Simulation summary

Formula, Space group, System, Functional, Energy difference ΔE with respect to the unstrained lattice [meV atom⁻¹], Average of the two in-plane principal stresses (tension taken as positive) [GPa]
monoclinic Ti2Sn3S5Se5, Cm, +1.5% biaxial strain parallel to (001), rev-vdW-DF2, 3.871, 1.810
trigonal La3YLu2O9, P3m1, -3% biaxial (10-10) strain at constant perpendicular cell length, SevenNet-0 (machine-learned potential), 22.74, -8.699